Calculated properties

junction between β-Ga₂O₃ and β-AlGaO₃, (−201) orientation, at the in-plane lattice constant of β-Ga₂O₃ by a dielectric-dependent hybrid + SOC (remark: this method failed a lab check: barrier for holes) => valence band discontinuity ΔEv (positive if higher in β-Ga₂O₃) 0.154 eV